Computed values

Formula; Space group; Case; Theory; Fraction of the mode's kinetic energy on one N atom 1.07 Å from the defect H atom; Modal KE fraction (nearby Si, higher value of 2); Fraction of the mode's kinetic energy on a nearby Si atom (smaller contribution of 2 such atoms); Kinetic energy distribution (KED) fraction for the H atom in the defect
beta-Si3N4; P63/m; Ge on Si's site next to interstitial H, charge +1, C1 symmetry, local vibrational mode: the 4th highest of 4, mostly of atoms other than the defect's H, in a phonon gap; r²SCAN; 0.67; 0.09; 0.07; 0.03